First-principles data

compound & case & functional & remark & result \\
\hline
bare α-Al2O3(0001) & ligand transfer O* + PCl3 → O-PCl2* + Cl*, which hands Cl to a top Al atom (originally bonded to 3 O), 1.37 nm² cell & RPBE//r2SCAN+rVV10 & not checked against measurements & best-site reaction energy, ΔE$_{r}$, with the separated reactants as the zero of energy -1.03 eV \\
the reaction HCOOH* → COOH* + H* on Rh(211) precovered with 1.7 (MeCp) per nm² & 1.78 nm² cell & r2SCAN+rVV10//rev-vdW-DF2 & not checked against measurements; the layer has a lower arrangement that the search missed; the slab's lower magnetic state isn't used & reaction energy for separately adsorbed reactants and products -0.85 eV \\
the reaction Si3H8* → SiH3SiH2* + SiH3* on Si-terminated Mo3Si(110) precovered with 3.7 N(CH3)2 per nm² & 1.35 nm² cell & r2SCAN+rVV10//rev-vdW-DF2 & not checked against measurements; the layer rearranges into a higher form than its reference, and a lower one may exist; an adsorbate has partly split; the search may have missed a lower arrangement of the layer & reaction energy for separately adsorbed reactants and products -0.90 eV \\
porous organosilicate glass (SiCOH) with two methyl groups to three Si (modelled as Si27C18O45H54) & reaction Si-CH3 + H2S → Si-SH + CH4 of one molecule with one Si-CH3 bond, at one 1.84 Å bond picked as typical, with the attacked Si bonded to O at 1.62, O at 1.62, O at 1.64 and C at 1.84 Å, and the leaving C to H at 1.09, H at 1.09, H at 1.09 and Si at 1.84 Å at angles of 111°, 111° and 111° to the bond & PBE0-D3(BJ) on r2SCAN+rVV10 geometries & the same calculation in r2SCAN+rVV10 missed its lab check on reaction energies; the glass is a bond-switching model & reaction energy E$_{rxn}$ (w.r.t. the isolated molecule and bare glass, by-product outgassed, negative if downhill) -0.62 eV \\
GaN(0001) with 0.75 ML Cl (relative to top-layer Ga) & ligand transfer Cl* + HCOOH → HCOO* + HCl, which hands HCOO to a top Ga atom (originally bonded to 3 N and 2 Cl), 1.05 nm² surface cell & HSE06-D3(BJ)//r2SCAN+rVV10 & not checked against measurements; other bonds change too; the polar slab has an unscreened field & reaction energy before product desorption, relative to the separated reactants 0.52 eV \\
reaction iPr-dad* → CH3CH(CH3)NCHCHNC(CH3)CH3* + H* on Ni(111) & iPr-dad: 1,4-diisopropyl-1,4-diazabutadiene & optB88-vdW//rev-vdW-DF2 & not checked against measurements & reaction energy for separately adsorbed reactants and products -0.14 eV \\
reaction Ni(CH2CHCH)(Cp)* → Ni(Cp)* + CH2CHCH* on Ni/Si-terminated NiSi(010) (axes b < a < c) & - & rev-vdW-DF2 & this method puts whole depositions too far uphill; an adsorbate's ring lies on the surface, and has nearly left its metal & reaction energy for separately adsorbed reactants and products -0.84 eV \\
the reaction cyclo[C(CH3)(SiCl2)CHCHCHCH]* → cyclo[C(CH3)(SiCl)CHCHCHCH]* + Cl* on Si-terminated HfSi(210) (axes b < c < a) & - & rev-vdW-DF2 & not checked against measurements & reaction energy for separately adsorbed reactants and products -0.47 eV \\
MoBr$_{4}$* → MoBr$_{3}$* + Br* on the Si-terminated (10$\bar{1}$1) surface of hexagonal MoSi$_{2}$ & - & optB88-vdW//rev-vdW-DF2 & this method puts whole depositions too far uphill; the surface itself rearranges & reaction energy for separately adsorbed reactants and products -0.63 eV \\
dissociation step *Ir(CO)$_{2}$ → *Ir(CO) + *CO on the (100) facet of Ir & - & RPBE//rev-vdW-DF2 & this method puts whole depositions too far uphill & reaction energy for separately adsorbed reactants and products -0.19 eV \\
TiN(111) with a full monolayer of NH in the next-layer N positions & reaction N-H* + WF6 → N-WF5* + HF (first ligand exchange), 0.93 nm² surface cell & RPBE//r2SCAN+rVV10 & not checked against measurements; a structure isn't fully relaxed & reaction energy ΔE, separated reactants → adsorbed products (before desorption) 1.35 eV; energy of desorption of the gaseous product 0.29 eV \\
surface reaction Ni(CH$_{3}$N(CH$_{2}$)CH$_{2}$CH$_{2}$N(CH$_{3}$)CH$_{3}$)Cl$_{2}$(ads) → NiCl$_{2}$(ads) + CH$_{3}$N(CH$_{2}$)CH$_{2}$CH$_{2}$N(CH$_{3}$)CH$_{3}$(ads) on Al-terminated Ni$_{2}$Al$_{3}$(10$\bar{1}$1) & - & optB88-vdW//rev-vdW-DF2 & this method puts whole depositions too far uphill & reaction energy for separately adsorbed reactants and products -0.40 eV \\